DFT results

Compound & Symmetry & System & Functional & Remark & Result \\
\hline
Pt3S4Se2 & C2/m & - & rev-vdW-DF2 & - & mean atomic volume 19.8 A^3/atom \\
Ag$_4$H$_3$F & No. 139 & - & DFT (r2SCAN) & without LO-TO splitting & highest optical phonon frequency at Γ 1786 cm⁻¹ \\
Cd2HgMnS4 & R3m & - & hybrid DFT (HSE06) & not the ground state & total magnetic moment per atom 0.62 μ_B/atom \\
NiPt & No. 221 & - & DFT-LDA & doubtful & average Fermi velocity 2.977 10⁵ m/s \\
Si$_3$Ge$_2$Sn & No. 119 & +2.4% uniaxial strain along [001] & OFR2 & - & total energy per atom referenced to zero strain 2.977 meV/atom; uniaxial stress σ (positive in tension) 2.263 GPa \\
Zr3S5Se & R3 & - & rVV10 & - & computed band gap E$_g$ 0.71 eV \\
La$_2$PdCuZn$_4$ & No. 38 & - & DFT (PBEsol) & - & heat of formation -0.43 eV atom⁻¹ \\
HgZn3S3Se & R3m & - & DFT-LDA & - & m$_e$* 0.10 m_e \\